Formula; Space group; System; Functional; Remark; Mean energy to give off all its P as a solid [eV per P atom]
Th2AsP2; P4/nmm; species: P, start: crystal; rev-vdW-DF2; the crystal is unstable; 1.89